DFT results

tetragonal CaSnF₂I₂ (P4mm), nanosheet, 1-layer-thick film / HSE06@PBE (remark: doubtful) / ionization energy: 6.54 eV
monoclinic AuAl (P2₁/m), (010) face, 8.7 Å thick / PET-OMat-S (machine-learned potential) / surface energy: 0.98 J/m2
NiCu2Al4 (R3m), neutral Ni-on-Al antisite (site 3 of 4), 28-atom cell / DFT (PBE) / largest shift of a host atom: 0.099 Å
tetragonal SnSiO₄ (P4̄2₁m), (100) face, 9.1 Å thick / PBE+D3(BJ) / ionization energy: 7.38 eV